Simulation summary

Ti replacing Si at the (110) twin boundary in NiSi with the MnP structure, substituting for Si 1.9 Å from the boundary plane, one solute atom per 0.68 nm² / r2SCAN meta-GGA (remark: not checked against measurements) / E_seg relative to a substitutional site in bulk NiSi (negative if bound) -0.29 eV